Computed values

When a regular Si-N bond near the interface of Si3N4 on the polar faces of GaN (1.1 Å into the amorphous Si3N4 from interface 2, the N face, (000-1), of GaN against Si3N4, total charge 0, reaction: Si-N + H2O → Si-OH + H-N) is calculated with r²SCAN (remark: one path at one site in one model; the bonds that change differ from those named; an end point may not be fully relaxed; may include a change elsewhere in the stack; more than one step, with one saddle converged; the path dips below its end; not checked against measurements), the reverse barrier is 1.73 eV.
When the band of the antisymmetric Si-H stretch of SiH3 bonded to Si (one mode per cell) at the reacting site after the step SiH4(g) → SiH3* + H* (at the two atoms of one dimer (bare Si and bare Si)) on clean Si0.25Ge0.75(001)-2×1 (in-plane cell area of 2.5 nm²) is calculated with PBEsol (remark: the product may have lower forms), the mean length of the stretching bonds is 1.500 Å.
When an inhibitor layer of trimethylamine (bound by NMe3 → C3H8N* + ½ H2) on clean W(110) surface (1.48 nm² slab cell, inhibitor loading 0.7 molecules/nm²) is calculated with r2SCAN+rVV10, the work function is 4.12 eV.
We ran r2SCAN molecular dynamics on the recoil ejection of Cl from the surface of initially bare Si(100), with buckled dimers (p(2×2)), then modified (added Cl: 5.1 per nm²) (kick along the outward normal to the Cl atom, which has 1 Cl-Si bond to the surface and is outermost, 1.18 nm² cell at 0 K, one trajectory after a recoil of 5.105 eV) and found that its rise of the Cl (at 10.13 fs) is 0.51 Å, its rise of the Cl (at 22.49 fs) is 1.04 Å, its rise of the Cl (at 37.92 fs) is 1.57 Å, its rise of the Cl (at 58.24 fs) is 2.08 Å, its rise of the Cl (at 82.09 fs) is 2.54 Å and its rise of the Cl (at 113.89 fs) is 3.04 Å.
When the reaction Ru(C6H6)(chd)(g) + 6 N2H4(g) → Ru(s) + 12 HCN(g) + 13 H2(g) (chd: 1,3-cyclohexadiene) is calculated with optB88-vdW//rev-vdW-DF2 (remark: this method missed its lab check, putting depositions too far uphill), the electronic reaction energy is 12.13 eV, the reaction free energy with each gas at 1 bar (200 °C) is -3.77 eV, the reaction free energy with each gas at 1 bar (300 °C) is -6.32 eV and the reaction free energy with each gas at 1 bar (400 °C) is -8.92 eV.
When CH₂CHCHC(ads) → CHCHCHC(ads) + H(ads) on Si-terminated tetragonal WSi₂(112) is calculated with harmonic transition-state theory on optB88-vdW//rev-vdW-DF2 (remark: the same calculation in rev-vdW-DF2 missed its lab check on barriers; the surface itself rearranges), the log10 of the forward rate constant in s⁻¹ (200 °C) is -1.0, the log10 of the forward rate constant in s⁻¹ (300 °C) is 1.4 and the log10 of the forward rate constant in s⁻¹ (400 °C) is 3.2.
We ran LAK on r2SCAN geometries on an In atom (bonded to 5 O at 2.07 to 2.23 Å) (the lower in coupling of 2 such) in non-crystalline In-Ga oxide of metal composition In:Ga = 1:1 (pristine, quenched model 3) (remark: such values missed their lab check, which had only other elements; a learned potential made the glass) and found that its quadrupole coupling C_Q of ¹¹⁵In is -250 MHz.
We ran HSE06-D3(BJ)//r2SCAN+rVV10 on the reaction AlCl3* → AlCl3(g) at the added Al atom (originally bonded to 5 F) on α-AlF₃(011̄2) with a single AlF₃ ad-unit (surface area of 1.92 nm² per cell) (remark: not checked against measurements; a state may be metastable) and found that its desorption energy of the etch product is 2.70 eV.
When the band of the antisymmetric Si-C stretch of CH3 bonded to Si (mixed with the rock of CH3 bonded to Si; one mode per cell) at the reacting site after the step O-H* + SiMe3(NMe2) → O-SiMe3* + HNMe2 on hydroxylated monoclinic HfO₂(001) (bridging OH density 7.6 nm⁻²) (in-plane cell area of 1.1 nm²) is calculated with r2SCAN+rVV10 (remark: not checked against measurements; the product may have lower forms), the infrared intensity (per cell, field normal to the surface) is 0.0 km/mol.
When the band of the bend of OH bonded to two Al (the 2nd highest in wavenumber of 3 such; 2 modes per cell) at the reacting site after the step O-H* + SiMe3(NMe2) → O-SiMe3* + HNMe2 on α-Al₂O₃(0001) (hydroxylated, bridging OH: 15.3 nm⁻²) (in-plane cell area of 1.4 nm²) is calculated with PBEsol (remark: not checked against measurements; the product may have lower forms; less sure, as it couples to atoms that were held; rough, from few k-points), the infrared intensity (per cell, summed over both in-plane directions) is 530 km/mol.
We ran HSE06 on hydrogen interstitial defect in amorphous In-Ga-Zn oxide of metal composition In:Ga:Zn = 4:1:1 (EF at CBM, ½H₂ as reference state, 174-atom structure no. 5) (remark: a learned potential made the glass; not checked against measurements; includes a lasting rearrangement of the glass) and found that its formation energy at the most stable site (charge -1, as a hydroxyl beside two trapped electrons) is 0.42 eV.
When alpha-titanium silicocarbide (r2SCAN-optimized geometry) is calculated with LAK + Boltzmann transport with a constant mean free path (remark: the same calculation in r2SCAN missed its lab check), the apparent carrier density from the size of the mean Hall coefficient at 295 K is 4.21 ×10²² cm⁻³ and the Hall mobility at 295 K per nm of mean free path is 0.999 cm²/(V s).
We ran optB88-vdW//rev-vdW-DF2 on adsorbed TaI₅ on Si-terminated TaSi₂(101̄2) (remark: the same calculation in rev-vdW-DF2 missed its lab check; some starts fell apart, so it may be short-lived) and found that its adsorption energy (negative if bound) is -2.61 eV and its formation energy (against Ta(s), HI(g) and H2(g)) is -6.31 eV.
We ran HSE06 ΔSCF on a Si atom (bonded to 1 O at 1.87 Å and 3 Si at 2.34 to 2.38 Å; 2.5 Å from the defect's centre; 0.8 Å into the Si from the interface) at interstitial H (charge +1; 1.2 Å into the amorphous SiO2 from the interface) in a stack of SiO2 on Si(110) (remark: atoms' shifts narrowly missed their lab check; one small model of the interface; the frozen core made Si's shifts 12% too large in test molecules) and found that its core-level Si 2p binding-energy shift (relative to the mean line inside the Si without the defect) is 1.74 eV.
We ran CCSD(T)//PBE0-D3(BJ) on the gas-phase reaction NH2Br → NHBr + H (remark: not checked against measurements) and found that its bond dissociation enthalpy at 298 K is 390.4 kJ/mol.
When TMGa on the bare GaN(101̄0) surface (coverage 1.01 per nm², reacted: split into GaCH3 (on Ga and N) and 2 × CH3 (on Ga), 2 Ga-C bonds opened) is calculated with ωB97M-V//r2SCAN+rVV10 (remark: not checked against measurements; other products may be lower), the reactive adsorption energy from the gas (negative if exothermic) is -2.76 eV.
We ran optB88-vdW//rev-vdW-DF2 on OH adsorbed on O-precovered Rh(211) with 7.5 O atoms per nm² (in-plane cell area 1.07 nm²) (remark: the same calculation in rev-vdW-DF2 missed its lab check on clean surfaces) and found that its formation energy (against H2O(g) and H2(g)) is -0.09 eV and its change in adsorption energy from the clean surface (positive if weaker) is 0.53 eV.
We ran RPBE on r2SCAN geometries on Ti migration by the vacancy mechanism in Re (P63/mmc) (on Re's site, paired with a vacancy of Re) (remark: the same calculation in r2SCAN missed its lab check on differences between solutes) and found that its activation energy of diffusion with equilibrium vacancies is 4.48 eV and its activation energy of diffusion at a fixed vacancy concentration is 1.35 eV.
We ran LAK on Ru2B3 (P63/mmc) (r2SCAN structure) and found that its mean Fermi velocity is 7.35 ×10⁵ m/s.
We ran ωB97X-D3(BJ) on gaseous ZrMe(OMe)⁻ (doublet, anion of: methoxo(methyl)zirconium) and found that its Hirshfeld charge on the Zr atom is -0.20 e, its Hirshfeld charge on the methyl ligand is -0.43 e, its Hirshfeld charge on the methoxo ligand is -0.37 e, its Hirshfeld spin population on the Zr atom is 0.99, its Hirshfeld spin population on the methyl ligand is 0.01 and its Hirshfeld spin population on the methoxo ligand is 0.00.
We ran HSE06 on r2SCAN geometries on a Ga atom (bonded to 5 O; to 4 O without the defect; 3.54 Å from the defect) at an O vacancy (charge +2; the missing O was bonded to 2 In and 2 Ga; nearest metals In at 2.2 Å, Ga at 2.2 Å, Ga at 2.3 Å, In at 2.4 Å and In at 3.0 Å) in amorphous In-Ga-Zn-O (In:Ga:Zn = 3:2:1) (remark: such values missed their lab check; a learned potential made the glass; includes a lasting rearrangement of the glass) and found that its quadrupole coupling C_Q of ⁷¹Ga is -21.6 MHz.
We ran r²SCAN on the undissociated 60° dislocation in cubic ZnSe (zinc(II) selenide) (F4̄3m) (Burgers vector 1/2⟨110⟩, line along ⟨110⟩, glide plane (111), core structure: glide set, with a 5/7 ring and a single period, dipole array with cores 20 Å apart) (remark: this method missed its lab check; depends a little on where the elastic correction puts the line; the structures' cores lie at unlike spacings) and found that its core energy above that of the lowest structure in r2SCAN (mean of the Se and Zn cores) is 0.157 eV/Å.
When the gas-phase dissociative electron attachment e⁻ + c-C4H7F → C4H6F (SMILES F[C]1CCC1) + H⁻ (parent molecule: fluorocyclobutane) is calculated with B2GP-PLYP-D3(BJ)//ωB97X-D3(BJ) (remark: not checked against measurements), the thermochemical threshold energy at 0 K is 3.63 eV.
When a shorted capacitor of polar (Pca21) Hf0.5Zr0.5O2 (111) between Ru(0001) electrodes (6 cation planes thick, ordered alloy, hcp Ru strained to fit the film, abrupt single-domain model, polarization counted from cubic fluorite, polarized from bottom to top, with one O vacancy just under cation plane 3 from the bottom (by its place in the cubic fluorite), on a site that is fourfold in the bulk, one per 45 Å², neutral cell) is calculated with r2SCAN+rVV10 (remark: not checked against measurements), the vacancy formation energy (relative to O2 at 0 K, uncorrected) is 6.60 eV, the number of electrons that the defect gives the bottom electrode's own atoms (Bader) is 0.03 and the number of electrons that the defect gives the top electrode's own atoms (Bader) is 0.03.
We ran r2SCAN (VASP) on substitutional Cd solute on the Ga site at a coherent (111) twin boundary in cubic GaAs (gallium(III) arsenide) (F4̄3m) (rotation twin, charge state -1, relative to the same bulk site on the lower-energy side of the polar boundary) (remark: not checked against measurements; uncertain by about 0.005 eV from the potential step across the fault) and found that its site energy (1.2 Å from the fault's middle towards the anion face, in hexagonal stacking) is -0.026 eV, its site energy (2.0 Å from the fault's middle towards the cation face, in cubic stacking) is -0.005 eV, its site energy (4.5 Å from the fault's middle towards the anion face, in cubic stacking) is 0.002 eV and its site energy (5.3 Å from the fault's middle towards the cation face, in cubic stacking) is 0.003 eV.
When an O–vacancy defect pair (O(C)–V(Si)) in beta-carborundum (3C polytype, charge 0, spin 1, about C3v symmetry, nucleus: Si with 4 C at 1.88 to 1.89 Å, 4.66 Å from the atom with the most spin, mean of 6 alike) is calculated with DD-PBE0 on HSE06 geometries, the net spin on the atom (in its Voronoi cell) is 0.004 electrons.
When the band of the bend of OH bonded to two Ga (the 3rd highest in wavenumber of 6 such; 2 modes per cell) on hydroxylated β-Ga2O3(010), with 5.8 terminal OH and 5.8 bridging OH per nm² (1.4 nm² cell) is calculated with rev-vdW-DF2 (remark: such values missed their lab check in r2SCAN+rVV10), the harmonic wavenumber (intensity-weighted mean) is 1091 cm-1.
We ran RPBE//rev-vdW-DF2 on SiI₂OCH₃* dissociation to CH₃O* + SiI₂* on NbSi₂(101̄2)-Si and found that its activation barrier from the adsorbed reactant is 0.11 eV.
We ran ωB97M-V//r2SCAN+rVV10 with a CCSD(T) cluster correction on the reaction O-GaMe2* + NH3 → O-GaMe(NH2)* + CH4 (co-reactant's ligand exchange; following O-H* + GaMe3 → O-GaMe2* + CH4; the grafted Ga is bonded to one O and one OH of the surface) on hydroxylated α-cristobalite SiO₂(101) with 4.9 single silanols per nm² (A = 1.63 nm² per surface cell) (remark: not checked against measurements) and found that its adsorption energy before reaction (negative if bound) is -1.01 eV, its reaction energy (from the separated reactants to the separated products) is -0.31 eV, its reaction energy (from the separated reactants to the adsorbed products, before desorption) is -0.46 eV and its desorption energy of the gaseous product is 0.15 eV.
We ran PBE0-D3(BJ)//ωB97X-D3(BJ) on the gas-phase reaction CoCp(CO) + Si(OH)(OSiH3)3 → CoH(OSi(OSiH3)3)Cp(CO) (second reactant: a molecular model of a lone silanol; surface modeled: silica) (remark: not checked against measurements) and found that its activation enthalpy at 298 K (from separated reactants, singlet path) is 85.6 kJ/mol.
When a C–H defect pair (C(N)–Hᵢ) in β-trisilicon tetranitride (charge 0, Cs symmetry, local vibrational mode: the highest of 2, mainly a stretch of C-H) is calculated with HSE06 at r2SCAN's lattice, the harmonic wavenumber is 2965 cm-1.
When AlH(CH₃)Br(ads) → Al(CH₃)Br(ads) + H(ads) on Al-terminated γ-TiAl(110) is calculated with optB88-vdW//rev-vdW-DF2 (remark: the same calculation in rev-vdW-DF2 missed its lab check), the activation barrier from the adsorbed reactant is 0.08 eV and the energy of the transition state relative to the gas-phase reactant is -1.73 eV.